{"compound": "clean Mo(110)", "system": "band of the bend of CH bonded to two C and Ru (mixed with the C-C stretch of CH bonded to two C and Ru; the 4th highest in wavenumber of 6 such; 2 modes per cell) at the reacting site after the step RuCp2 → Ru(C5H5)* + C5H5*, supercell cross-section 1.1 nm²", "method": "r²SCAN+rVV10", "remark": "not checked against measurements; the product may have lower forms", "infrared intensity (per cell, field normal to the surface) [km/mol]": 0.0}